RPBE on rescaled r2SCAN geometries run on tetragonal Al3 Os2 in I4/mmm, freestanding 1.88 nm (101) film, 31 atomic planes thick, aluminum outermost on each side, initially 0.59 Å from the aluminum plane beneath, conduction along [010] at 300 K (remark: not checked against measurements; functionals differ widely on its moments) finished: ballistic conductance per width = 12.8 G₀/nm, ballistic conductance per cross-sectional area = 0.522 ×10¹⁵ S/m², ratio to the bulk's ballistic conductance per area = 0.973, ratio to the bulk's conductivity (at the same constant relaxation time) = 0.708, share of the ballistic conductance in the majority spin channel = 50 %
r2SCAN + T-matrix and Boltzmann transport run on rhombohedral Ga1 In1 O4 Zn1 in R3m, Br-for-O substitution, 1 × 10²⁰ cm⁻³ defects of charge +1 on oxygen sites surrounded by 1 Ga and 3 Zn, ordered structural model, phonon scattering by carriers ignored (remark: this method missed its lab check on dopants that give free carriers; the defect's scattering is probably a little low; the real, disordered material conducts heat much less well) finished: mean phonon-defect scattering rate from the force-constant change alone (0.5 THz) = 0.0053 ns⁻¹, mean phonon-defect scattering rate from the force-constant change alone (1 THz) = 0.14 ns⁻¹, mean phonon-defect scattering rate from the force-constant change alone (1.5 THz) = 1.5 ns⁻¹, mean phonon-defect scattering rate from the force-constant change alone (2 THz) = 22 ns⁻¹, mean phonon-defect scattering rate from the force-constant change alone (3 THz) = 60 ns⁻¹, mean phonon-defect scattering rate from the force-constant change alone (4 THz) = 62 ns⁻¹
HISS run on near-interfacial C-site Si in the SiO2/4H-SiC(1-100) system, in 4H-SiC, 1.9 Å from interface 1, site coordinated by 4 Si (remark: one site in one model; shallow levels aren't counted) finished: stable charge with the Fermi level at the VBM of 4H-SiC = 1 e, stable charge with the Fermi level at the CBM of 4H-SiC = 0.00 e
PBEsol run on tetragonal (P42/nmc) Hf0.5Zr0.5O2 doped with Sr on 3.12% of the cation sites, with compensating vacancies on 1.56% and uncompensated vacancies on 1.56% of the O sites, fully relaxed Zr16Hf15SrO62 supercell, one special quasi-random structure (remark: the same calculation in r2SCAN+rVV10 missed its lab check; the tetragonal cell is distorted, and is tetragonal only on average; linear only in small fields) finished: mean static permittivity (at fixed strain) = 33.6, lowest principal static permittivity (at fixed strain) = 26.1, middle principal static permittivity (at fixed strain) = 33.6, highest principal static permittivity (at fixed strain) = 41.1
PBE0-D3(BJ)//ωB97X-D3(BJ) run on protolytic elimination of C2H6 from Ga(C2H5)2I + HI to form Ga(C2H5)I2 in the gas phase finished: reaction enthalpy at 298 K = -144.5 kJ/mol
LDA on PBEsol geometries run on cubic Co1 Si2 in Fm-3m, randomly distributed substitutional Al on Si sites, Si-site fraction 18%, overall site fraction 12.1/100 finished: density of states at the Fermi level = 0.49 states/(eV atom)
HSE06 ΔSCF run on GaN/Si3N4 heterostructure formed on the polar surfaces of GaN, N atom (bonded to 4 Si at 1.77 to 1.96 Å; 3.4 Å from the defect's centre; 3.6 Å into the amorphous Si3N4 from the interface at the Ga face (0001) of GaN) at an N vacancy (charge +3; 5.3 Å into the amorphous Si3N4 from the interface at the N face (000-1) of GaN) in a stack (remark: atoms' shifts narrowly missed their lab check; one small model of the interface; includes a wider rearrangement of the stack; includes this model's interface dipole) finished: core-level N 1s binding-energy shift (relative to the mean line inside the GaN without the defect) = 2.32 eV
r2SCAN with a full core hole run on amorphous mixed oxide of indium, gallium and zinc in the atomic proportions 2:3:1, O atom (neighbours Ga at 1.96 Å (which has 4 O), In at 2.22 Å (5 O), In at 2.27 Å (5 O), In at 2.30 Å (6 O); 2.42 Å from the defect) at an O vacancy (charge +2; the missing O was bonded to 4 In; nearest metals In at 2.2 Å, In at 2.4 Å, In at 2.6 Å, Ga at 2.7 Å and In at 2.8 Å), broadening of 1 eV, energy axis shifted so the ZnO peak matches experiment (remark: not checked against measurements; a learned potential made the glass) finished: peak cross-section of the O K-edge absorption (1st of 4 peaks) = 1.68 Mb, peak cross-section of the O K-edge absorption (2nd of 4 peaks) = 0.59 Mb, peak cross-section of the O K-edge absorption (3rd of 4 peaks) = 0.44 Mb, peak cross-section of the O K-edge absorption (4th of 4 peaks) = 0.46 Mb